{"compound": "platinum silicide (PtSi)", "space_group": "P4/nmm, tetragonal", "method": "SCAN", "D(E) averaged from about 0.2 eV below to about 0.2 eV above E_F [states/eV per atom]": 0.128}
{"compound": "Si2Sb2TeSe5", "space_group": "P1, triclinic", "system": "at 2 GPa", "method": "r²SCAN+D3(BJ)", "remark": "without LO-TO splitting", "highest-frequency Γ mode without LO–TO splitting [cm^-1]": 542}
{"compound": "L12 Ni3Cr", "system": "+2% uniaxial strain along [001]", "method": "AM05", "net magnetization [μB/atom]": 0.53}
{"compound": "Zn3Mg2S3Te2", "space_group": "R3m, rhombohedral", "system": "+2% uniaxial strain along [1-100], other dimensions held", "method": "CAM-B3LYP", "remark": "doubtful: the k-mesh, or the interpolation on it, may be too coarse", "theoretical band gap [eV]": 4.79}
{"compound": "BeHgS2 (beryllium mercury sulfide)", "space_group": "I-42d, tetragonal", "method": "DFT-PBEsol", "bulk modulus B [GPa]": 77}
{"compound": "Sr3PbSe4 (strontium lead selenide)", "space_group": "P4/mmm, tetragonal", "method": "DFT-PBEsol", "hole conductivity effective mass (directional harmonic mean) [m0]": 0.205, "Voigt–Reuss–Hill shear modulus [GPa]": 28.10, "Young's modulus (Voigt–Reuss–Hill average) [GPa]": 70.36, "elastic modulus C11 [GPa]": 84.83, "elastic modulus C12 [GPa]": 43.30}
{"compound": "β-gallium oxide", "space_group": "C2/m, monoclinic", "system": "+2% biaxial strain in the (001) plane, other dimensions held", "method": "DFT-r2SCAN", "E_strained − E_unstrained [meV/atom]": 10.85, "average in-plane stress (tensile positive) [GPa]": 7.992}
{"compound": "V6AlZn intermetallic", "space_group": "Amm2, orthorhombic", "method": "DFT-HSE06", "remark": "doubtful: it includes the strain energy of another functional's geometry", "formation energy from the elements [eV per atom]": -0.10}
{"compound": "Pd3AgCu2", "space_group": "P4/mmm", "method": "DFT-PBEsol", "remark": "doubtful", "c-axis Drude plasma frequency [eV]": 4.643}
{"compound": "Cd2Cs4Se3S", "space_group": "Cm, monoclinic", "method": "r²SCAN+D3(BJ)-ATM", "formation energy from the elements [eV per atom]": -1.23}
{"compound": "YHSe2", "space_group": "Pmn21, orthorhombic", "method": "r²SCAN+D3(BJ)", "formation energy from the elements [eV per atom]": -1.38}
{"compound": "Pb3MgSnTe5 (lead magnesium tin telluride)", "space_group": "R3m, rhombohedral", "method": "DFT-r2SCAN", "lowest optical-branch frequency at the BZ center (negative for an imaginary mode) [cm^-1]": 30.73}
{"compound": "Ta3ZrC4 (tantalum zirconium carbide)", "space_group": "P-6m2, hexagonal", "method": "DFT-r2SCAN", "formation energy from the elements [eV per atom]": -0.69}
{"compound": "CsAgI2 (cesium silver iodide)", "space_group": "P4/nmm, tetragonal", "method": "PET-MAD-S 1.6 (machine-learned potential)", "lowest optical-branch frequency at the BZ center (negative for an imaginary mode) [cm^-1]": 19.45}
{"compound": "Mg2CdHgS2Se2", "space_group": "Pmm2", "method": "r²SCAN+D3(BJ)", "cell volume per atom [Å^3/atom]": 25.4}
{"compound": "Al3GaP3As", "space_group": "Pm, monoclinic", "method": "MACE-MPA-0 (machine-learned potential)", "cell volume per atom [Å^3/atom]": 21.5}
{"compound": "Ru4Al7In5", "space_group": "Cm", "method": "PET-OMAD-S (machine-learned potential)", "formation energy from the elements [eV per atom]": -0.29}
{"compound": "CuPd2Sn intermetallic", "space_group": "Fm-3m, cubic", "method": "DFT-PBEsol", "D(E) averaged from about 0.2 eV below to about 0.2 eV above E_F [states/eV per atom]": 0.390, "average band velocity magnitude at E_F [10⁵ m/s]": 8.992}
{"compound": "LaRbSSe", "space_group": "R3m, rhombohedral", "method": "EV93", "hole conductivity effective mass (directional harmonic mean) [m0]": 0.932}
{"compound": "osmium dinitride (OsN2)", "space_group": "Pnnm, orthorhombic", "method": "SevenNet-l3i5 (machine-learned potential)", "remark": "without LO-TO splitting", "highest-frequency Γ mode without LO–TO splitting [cm^-1]": 852}
{"compound": "K4ZnSb2 (potassium zinc antimonide)", "space_group": "R-3m, rhombohedral", "system": "+1% biaxial strain in the (10-10) plane", "method": "DFT-r2SCAN", "cell parameter a [angstrom]": 5.993, "c [angstrom]": 29.11, "crystal density [g/cc]": 2.541, "mean nearest-neighbour distance [angstrom]": 3.123, "shortest Zn–neighbor distance in the first coordination shell [angstrom]": 2.479, "d_max from Zn to its first coordination shell [angstrom]": 2.479}
{"compound": "LaScGa2 intermetallic", "space_group": "P4/mmm, tetragonal", "method": "DFT-HSE06", "theoretical band gap [eV]": 0.00}
{"compound": "1T-zirconium disulfide", "method": "r²SCAN+D3(BJ)", "cell volume per atom [Å^3/atom]": 22.7}
{"compound": "CoGeSi", "space_group": "F-43m", "method": "DFT-PBEsol", "remark": "without LO-TO splitting", "highest-frequency Γ mode without LO–TO splitting [cm^-1]": 297}
{"compound": "Pt2CuAl", "space_group": "P4/mmm", "method": "DFT-r2SCAN", "cell volume per atom [Å^3/atom]": 13.8}
{"compound": "TiBC", "space_group": "P63/mmc", "system": "on the lattice of ScBC", "method": "DFT-r2SCAN", "D(E) averaged from about 0.2 eV below to about 0.2 eV above E_F [states/eV per atom]": 0.546, "direction-averaged ω_p [eV]": 6.118, "Drude plasma frequency for light polarized in the basal plane [eV]": 5.987, "c-axis Drude plasma frequency [eV]": 6.371, "direction-averaged ρλ [10⁻¹⁶ Ω m²]": 6.684, "ab-plane ρ × λ [10⁻¹⁶ Ω m²]": 7.135}
{"compound": "Ag2HgGeTe4", "space_group": "I-4", "system": "+1.5% biaxial strain in the (001) plane", "method": "SG4", "theoretical band gap [eV]": 0.00}
{"compound": "BaCaIr2Ge6 (barium calcium iridium germanide)", "space_group": "Amm2, orthorhombic", "method": "DFT-PBEsol", "D(E) averaged from about 0.2 eV below to about 0.2 eV above E_F [states/eV per atom]": 0.375, "Voigt–Reuss–Hill shear modulus [GPa]": 44.14, "Young's modulus (Voigt–Reuss–Hill average) [GPa]": 114.8, "ν_H": 0.300, "longitudinal sound velocity v_l (polycrystalline) [km/s]": 4.319, "polycrystalline shear wave velocity [km/s]": 2.308}
{"compound": "Al2Ga4Sb3As3", "space_group": "P-4m2, tetragonal", "method": "PET-OMat-S (machine-learned potential)", "elastic modulus C44 [GPa]": 41.86, "ν_H": 0.240, "estimated Vickers hardness (empirical correlation) [GPa]": 5.015, "longitudinal sound velocity v_l (polycrystalline) [km/s]": 4.517, "polycrystalline shear wave velocity [km/s]": 2.642, "Debye characteristic temperature from elastic data [K]": 291.3}
{"compound": "Mn2Ge (manganese germanide)", "space_group": "P63/mmc, hexagonal", "method": "DFT-PBEsol", "lowest optical-branch frequency at the BZ center (negative for an imaginary mode) [cm^-1]": -54.79}
{"compound": "MgZnSe2", "space_group": "P3m1", "method": "DFT-PBEsol", "theoretical band gap [eV]": 1.58}
{"compound": "WRu3AlGa intermetallic", "space_group": "I4/mmm, tetragonal", "method": "PET-MAD-S 1.6 (machine-learned potential)", "Voigt–Reuss–Hill shear modulus [GPa]": 96.73, "Young's modulus (Voigt–Reuss–Hill average) [GPa]": 252.6, "maximum phonon frequency at Γ (simulation cell) [cm^-1]": 339.5, "ν_H": 0.306, "longitudinal sound velocity v_l (polycrystalline) [km/s]": 5.447, "polycrystalline shear wave velocity [km/s]": 2.881}